1. dissociation of adsorbed CH3C(C)CH2 into adsorbed CH3C(C)CH and H on Mo(110): RPBE//rev-vdW-DF2 E_a from the adsorbed reactant 0.43 eV
2. reaction Ru(cod)* → Ru(cyclo[CCH2CH2CHCHCH2CH2CH])* + H* on Ru(0001), cod: 1,5-cyclooctadiene: r2SCAN+rVV10//rev-vdW-DF2 (remark: the same calculation in rev-vdW-DF2 missed its lab check) E_a from the adsorbed reactant 0.21 eV